trigonal As16 Cd14 Mg2 Sn1 Sr7 (space group P3̄m1), element: Sn | a learned potential, harmonic, on a structure that the potential relaxed and DFT didn't | frequency of the softest zone-centre optic mode with a machine-learning interatomic potential (negative when imaginary) 27 cm-1 | highest Γ-point phonon frequency without LO-TO splitting (machine-learning potential) 256 cm-1 | minimum phonon frequency over cell-doubling q-points with a machine-learned interatomic potential (negative values denote imaginary frequencies) 22 cm-1 | largest imaginary phonon frequency from a machine-learning potential (given as negative, 0 if none) 0 cm-1 | maximum phonon frequency (machine-learning potential) 259 cm-1 | mean phonon frequency ⟨ω⟩ (MLIP) 127 cm-1
hexagonal O11 Sr1 Ta4 (space group P6₃22) | a learned potential, harmonic, on a structure that the potential relaxed and DFT didn't | frequency of the softest zone-centre optic mode with a machine-learning interatomic potential (negative when imaginary) 63 cm-1 | highest Γ-point phonon frequency without LO-TO splitting (machine-learning potential) 919 cm-1 | minimum phonon frequency over cell-doubling q-points with a machine-learned interatomic potential (negative values denote imaginary frequencies) 27 cm-1 | largest imaginary phonon frequency from a machine-learning potential (given as negative, 0 if none) 0 cm-1 | maximum phonon frequency (machine-learning potential) 928 cm-1 | mean phonon frequency ⟨ω⟩ (MLIP) 376 cm-1
Ca7PtGa16Se16S16 (space group P2), element: Pt | a learned potential, harmonic, on a structure that the potential relaxed and DFT didn't | frequency of the softest zone-centre optic mode with a machine-learning interatomic potential (negative when imaginary) 47 cm-1 | highest Γ-point phonon frequency without LO-TO splitting (machine-learning potential) 405 cm-1 | minimum phonon frequency over cell-doubling q-points with a machine-learned interatomic potential (negative values denote imaginary frequencies) 22 cm-1 | largest imaginary phonon frequency from a machine-learning potential (given as negative, 0 if none) 0 cm-1 | maximum phonon frequency (machine-learning potential) 406 cm-1 | mean phonon frequency ⟨ω⟩ (MLIP) 189 cm-1
triclinic Cu1 Gd1 Ge24 H1 P5 Si32 (space group P1), element: Gd | a learned potential, harmonic, on a structure that the potential relaxed and DFT didn't | frequency of the softest zone-centre optic mode with a machine-learning interatomic potential (negative when imaginary) 51 cm-1 | highest Γ-point phonon frequency without LO-TO splitting (machine-learning potential) 1994 cm-1 | minimum phonon frequency over cell-doubling q-points with a machine-learned interatomic potential (negative values denote imaginary frequencies) 43 cm-1 | largest imaginary phonon frequency from a machine-learning potential (given as negative, 0 if none) 0 cm-1 | maximum phonon frequency (machine-learning potential) 1995 cm-1 | mean phonon frequency ⟨ω⟩ (MLIP) 287 cm-1
Ti3N2 (space group Immm) | a learned potential, harmonic, on a structure that the potential relaxed and DFT didn't | frequency of the softest zone-centre optic mode with a machine-learning interatomic potential (negative when imaginary) 222 cm-1 | highest Γ-point phonon frequency without LO-TO splitting (machine-learning potential) 617 cm-1 | minimum phonon frequency over cell-doubling q-points with a machine-learned interatomic potential (negative values denote imaginary frequencies) 95 cm-1 | largest imaginary phonon frequency from a machine-learning potential (given as negative, 0 if none) 0 cm-1 | maximum phonon frequency (machine-learning potential) 621 cm-1 | mean phonon frequency ⟨ω⟩ (MLIP) 396 cm-1
rhombohedral B2 Ba1 Hf1 O6 (space group R3̄) | a learned potential, harmonic, on a structure that the potential relaxed and DFT didn't | frequency of the softest zone-centre optic mode with a machine-learning interatomic potential (negative when imaginary) 76 cm-1 | highest Γ-point phonon frequency without LO-TO splitting (machine-learning potential) 1273 cm-1 | minimum phonon frequency over cell-doubling q-points with a machine-learned interatomic potential (negative values denote imaginary frequencies) 15 cm-1 | largest imaginary phonon frequency from a machine-learning potential (given as negative, 0 if none) 0 cm-1 | maximum phonon frequency (machine-learning potential) 1447 cm-1 | mean phonon frequency ⟨ω⟩ (MLIP) 503 cm-1
Ba2SrAs2 (space group P21/c) | a learned potential, harmonic, on a structure that the potential relaxed and DFT didn't | frequency of the softest zone-centre optic mode with a machine-learning interatomic potential (negative when imaginary) 25 cm-1 | highest Γ-point phonon frequency without LO-TO splitting (machine-learning potential) 169 cm-1 | minimum phonon frequency over cell-doubling q-points with a machine-learned interatomic potential (negative values denote imaginary frequencies) 16 cm-1 | largest imaginary phonon frequency from a machine-learning potential (given as negative, 0 if none) 0 cm-1 | maximum phonon frequency (machine-learning potential) 187 cm-1 | mean phonon frequency ⟨ω⟩ (MLIP) 101 cm-1
tetragonal ordered Mg₀.₅Zn₀.₅O (space group P4/nmm) | a learned potential, harmonic, on a structure that the potential relaxed and DFT didn't | frequency of the softest zone-centre optic mode with a machine-learning interatomic potential (negative when imaginary) 134 cm-1 | highest Γ-point phonon frequency without LO-TO splitting (machine-learning potential) 608 cm-1 | minimum phonon frequency over cell-doubling q-points with a machine-learned interatomic potential (negative values denote imaginary frequencies) 83 cm-1 | largest imaginary phonon frequency from a machine-learning potential (given as negative, 0 if none) 0 cm-1 | maximum phonon frequency (machine-learning potential) 719 cm-1 | mean phonon frequency ⟨ω⟩ (MLIP) 347 cm-1